DFT results

r²SCAN+rVV10 predicts that a polar o-phase (Pca21) HfO2 (111) film with 6 layers of metal ions and vacuum on both sides (polar axis c, with 1 × (OH⁻ added on the positive face and H⁺ added on the negative face), doped with 1 La for Hf and 1 interstitial H per 45 Å² cell, dopants in the outermost cation layer at the polarization's negative face) (remark: not checked against measurements) has a dissolution energy of hexagonal La2O3 together with H2O (displaced host cations form monoclinic HfO2) of -1.893 eV per La.